Computed values

We ran PET-OMat-S (machine-learned potential) on tetragonal calcium palladium arsenide (CaPd2As2) [I4/mmm] (biaxially strained by -1.5% in the (001) plane) (remark: without LO-TO splitting) and found that its highest-frequency Γ mode without LO–TO splitting is 219 cm⁻¹. We ran DFT (PBEsol) on trigonal copper indium oxide (CuInO2) [P3m1] (+3% strain along the [0001] axis, no transverse cell relaxation) and found that its N(E) within ~0.2 eV of E_F is 0.440 states/eV per atom, its ⟨v_F⟩ is 1.902 10⁵ m/s, its E(ε) − E(0) is 3.295 meV/atom and its uniaxial stress (tension positive) is 3.160 GPa. We ran HSE06@PBE on an ultrathin sheet of PtSSe (remark: doubtful) and found that its IP is 6.61 eV. We ran DFT (PBE) on monoclinic intermetallic VAu4Cd [P21] and found that its largest local magnetic moment (spin contribution) is 2.270 μB. We ran DFT (LDA) on Ge2STe [Pm] (+4.5% shear strain between [001] and [010]) and found that its E(ε) − E(0) is 1.801 meV/atom and its shear stress is 0.532 GPa. When orthorhombic molybdenum rhenium sulfide (Mo3ReS8) [Pmm2] (+0.5% axial strain in the [100] direction) is calculated with PBE+D3(BJ), the unit-cell edge length a is 3.148 Å, the lattice constant b is 12.02 Å, the cell parameter along the c axis is 5.444 Å, the volumetric mass density is 5.887 g/cc, the average nearest-neighbor distance ⟨d_NN⟩ is 2.392 Å and the shortest Mo–X distance (X in the first shell) is 2.399 Å. We ran PBE0@PBE on monoclinic W4Se7S [Cm] (biaxially strained by -2% in the (001) plane) and found that its calculated electronic band gap is 1.78 eV. We ran DFT (PBEsol) on tetragonal copper zinc aluminum sulfide (CuZn2AlS4) [I-42m] and found that its enthalpy of formation is -0.83 eV per atom. We ran DFT (PBE) on tetragonal lead cadmium fluoride (PbCdF4) [P4/mmm] (-1.5% axial strain in the [110] direction) (remark: doubtful) and found that its hole effective mass m_h* harmonically averaged over directions is 2.422 m₀. When hexagonal NbSiC2 [P63mc] is calculated with DFT (LDA), the N(E) within ~0.2 eV of E_F is 0.410 states/eV per atom, the G_H is 85.03 GPa, the E_VRH is 224.5 GPa, the C11 is 373.7 GPa, the C12 is 117.8 GPa and the C13 is 118.8 GPa. When CuTi [Cmcm] (on the lattice of CuZr) is calculated with DFT (PBE), the N(E) within ~0.2 eV of E_F is 1.630 states/eV per atom. When GeSiS4 [I-4] (+2% biaxial strain in the (001) plane) is calculated with DFT (PBE), the calculated minimum direct band gap is 2.636 eV. We ran CHGNet 0.3.0 (machine-learned potential) on CdAuSb [P4/nmm] (at 1 GPa) and found that its cell volume per atom is 25.8 Å3/atom. We ran DFT (PBEsol) on cubic BaTiO3 and found that its electron band mass is 0.55 m₀. Measurements on BaTiO3 (phase not stated) find an electron mass of 10 m_e (smallest effective mass, slightly oxygen-deficient). We ran DFT (PBE) on an ultrathin sheet of GeSSe (remark: doubtful) and found that its IP is 5.98 eV. We ran DFT (PBE) on orthorhombic lithium calcium aluminum phosphide (LiCaAlP2) [Pmmm] and found that its enthalpy of formation is -0.27 eV per atom.